Simulation summary

rev-vdW-DF2 run on reaction Ru(acac)2(CO)2* → Ru(acac)2(CO)* + CO* on Ru(0001) precovered with 5.0 H per nm², 1.59 nm² cell, acac: acetylacetonate (remark: this method missed its lab check on clean surfaces' barriers; the search may have missed a lower arrangement of the layer; any barrier to entering the layer is left out) finished: E_TS relative to the gas-phase reactant = -2.61 eV
rev-vdW-DF2 run on the reaction Mo(CH2CHCH2)Cp(CO)2* → Mo(CH2CHCH2)(CO)2* + (Cp)* on Mo(110) precovered with 1.7 CH2CHCH2 per nm², 1.75 nm² cell (remark: this method missed its lab check on clean surfaces' barriers; a lower path may have been missed; only an estimate, as no saddle converged; DFT didn't follow the whole path) finished: E_TS relative to the gas-phase reactant = -1.83 eV